Calculated properties

Within HSE06, a Mo substitutional on Sc (MoSc) in monoclinic ScAl7N8 (Cm) (ordered alloy) is found to have a maximum stable charge state, q_max of 3 e. Within r2SCAN with HSE06 band edges, B on O's site in rutile GeO2 (P42/mnm) is found to have a maximum stable charge state, q_max of 5 e and a lowest stable defect charge state of -1 e. Within HSE06, an As substitutional on Se (AsSe) in cristobalite-like germanium diselenide (I-42d) (remark: not checked against measurements) is found to have a maximum stable charge state, q_max of 1 e and a lowest stable defect charge state of -1 e. A Ti substitutional on In (TiIn) in indium(III) nitride was studied in DD-RSH-CAM (remark: a further charge may be stable; this method missed its lab check), where its maximum stable charge state, q_max equals 1 e and its lowest stable defect charge state equals 0.00 e. A Ti substitutional on Li (TiLi) in ferroelectric LN was studied in DD-RSH-CAM (remark: this method missed its lab check), where its maximum stable charge state, q_max equals 3 e and its lowest stable defect charge state equals 0.00 e. A Fe substitutional on B (FeB) in zinc-blende boron phosphide (F-43m) was studied in DD-RSH-CAM (remark: this method missed its lab check), where its maximum stable charge state, q_max equals 1 e and its lowest stable defect charge state equals -1 e. Within HSE06, a Ti substitutional on Ga (TiGa) in gallium(III) arsenide (remark: this method missed its lab check) is found to have a maximum stable charge state, q_max of 1 e and a lowest stable defect charge state of -1 e. Cr in an interstitial position (Cr_i) in sinoite (disilicon dinitride oxide) was studied in DD-RSH-CAM (remark: a lower state may be missing; a charge may not be stable; the carriers may be the host's own; this method missed its lab check), where its maximum stable charge state, q_max equals 3 e. Within HSE06, Pt on Ga's site in ZnInGaO4 (R3m) (remark: a charge may not be stable) is found to have a maximum stable charge state, q_max of 2 e. Interstitial Cl in 3R-MoS2 (R3m) was studied in DD-RSH-CAM (remark: a lower state may be missing; this method missed its lab check), where its maximum stable charge state, q_max equals 1 e and its lowest stable defect charge state equals -1 e. A Bi substitutional on W (BiW) in tungstenite (tungsten disulphide) (P6_3/mmc) was studied in DD-RSH-CAM (remark: a lower state may be missing; this method missed its lab check), where its maximum stable charge state, q_max equals 0.00 e. A H substitutional on O (HO) in ordered inverse spinel zinc orthostannate (P4_122) (Wyckoff site 8d, coordinated by 3 Zn and 1 Sn at an average distance of 2.04 Å) was studied in r2SCAN with HSE06 band edges (remark: a further charge may be stable; this method missed its lab check), where its maximum stable charge state, q_max equals 1 e and its lowest stable defect charge state equals 0.00 e. Within HSE06, a N substitutional on Te (NTe) in 2H-molybdenum ditelluride (P6_3/mmc) (remark: not checked against measurements) is found to have a maximum stable charge state, q_max of 0.00 e and a lowest stable defect charge state of -1 e. Interstitial Ni in 3C-SiC (F-43m) was studied in HSE06 (remark: a lower state may be missing; a further charge may be stable; this method missed its lab check), where its maximum stable charge state, q_max equals 1 e and its lowest stable defect charge state equals 0.00 e. Within DD-RSH-CAM, C in an interstitial position (C_i) in cubic scandium(III) oxide (remark: a further charge may be stable; a lower state may be missing; this method missed its lab check) is found to have a maximum stable charge state, q_max of 4 e and a lowest stable defect charge state of 0.00 e. F in an interstitial position (F_i) in tetragonal zirconium oxide (P4_2/nmc) was studied in DD-RSH-CAM (remark: a lower state may be missing; a further charge may be stable; this method missed its lab check), where its maximum stable charge state, q_max equals 3 e and its lowest stable defect charge state equals -1 e. Mg in an interstitial position (Mg_i) in h-boron nitride (P6_3/mmc) was studied in HSE06 (remark: a lower state may be missing; the carriers may be the host's own; a further charge may be stable; this method missed its lab check), where its maximum stable charge state, q_max equals 2 e and its lowest stable defect charge state equals 0.00 e. Interstitial As in cubic Y2O3 (Ia-3) was studied in HSE06 (remark: a lower state may be missing; this method missed its lab check), where its maximum stable charge state, q_max equals 5 e and its lowest stable defect charge state equals -3 e. Within HSE06, H in an interstitial position (H_i) in alpha-silicon nitride (remark: a lower state may be missing) is found to have a maximum stable charge state, q_max of 1 e and a lowest stable defect charge state of -1 e. Zn in an interstitial position (Zn_i) in B20 ruthenium monosilicide was studied in r2SCAN with HSE06 band edges (remark: a lower state may be missing; a further charge may be stable; this method missed its lab check), where its maximum stable charge state, q_max equals 2 e and its lowest stable defect charge state equals 0.00 e. Within HSE06, a Si substitutional on As (SiAs) in aluminum arsenide (remark: a further charge may be stable; not checked against measurements) is found to have a maximum stable charge state, q_max of 0.00 e and a lowest stable defect charge state of -1 e. F on O's site in alpha-TeO2 (P41212) was studied in HSE06 (remark: this method missed its lab check), where its maximum stable charge state, q_max equals 1 e and its lowest stable defect charge state equals -1 e. A Cr substitutional on Pb (CrPb) in tetragonal lead titanium oxide (P4mm) was studied in HSE06 (remark: a further charge may be stable; this method missed its lab check), where its maximum stable charge state, q_max equals 3 e and its lowest stable defect charge state equals 0.00 e. Within HSE06, interstitial Pd in MgO (Fm-3m) (remark: a lower state may be missing; a charge may not be stable; this method missed its lab check) is found to have a maximum stable charge state, q_max of 3 e.